| compound | method | remark | result |
|---|---|---|---|
| orthorhombic Mo₂C(101)/trigonal BaZnO₂(101̄0) junction | r²SCAN+rVV10 | this method failed a lab check: work of separation | interfacial work of separation 3.04 J/m^2 |
| I-42d CuBSe2(110) on R-3m Cs2O(0001) | r²SCAN+rVV10 | - | interfacial work of separation 0.34 J/m^2; minimum distance across the interface d_min 3.48 angstrom; interface dipole 2.22 eV |